Simulation summary

[DFT-HSE06] ordered Sr0.5Ca0.5Ga2 (space group F-43m): formation energy = -0.41 eV/atom
[PET-OMAD-S (machine-learned potential)] enargite-type Cu3S4Sb, Ge_Cu defect (site 2 of 2), 1/12 substitution: substitution energy = 0.33 eV
[r2SCAN+D3(BJ)] Sc2Se3 (space group P-3m1): mean electron effective mass = 0.59 m_e
[DFT-r2SCAN] BaPb4Se5(0 1 0) slab (space group Immm), 6.2 Å thick layer: calculated band gap = 1.63 eV
[DFT-HSE06] Ta4NbW11 (space group P-4m2), Hf substituting for W (site 2 of 7), 4.55% Hf: density of states within about 0.4 eV of the Fermi level = 0.470 states/eV per atom
[DFT-r2SCAN] Rh3Co13 (space group P-6m2), Mn substituting for Rh (site 1 of 2), 1 in 9: lattice constant a = 5.074 Å, lattice constant c = 8.238 Å, mean distance from the doped site to its 12 nearest neighbours = 2.566 Å, change in volume per atom = -0.133 %
[DFT-r2SCAN] Al3MoRu4 (space group P4/mmm), neutral V_Mo defect, 32-atom simulation cell, with respect to the elemental phases: formation energy = 4.05 eV
[DFT-r2SCAN] MoO5V (space group P4/n), Ge_O defect (2-fold site), 1/20 substitution: density of states within about 0.4 eV of the Fermi level = 0.186 states/eV per atom, spin polarisation near the Fermi level = 90.05 %, net spin moment of the cell = 8 μB, largest spin moment on one atom = 2.071 μB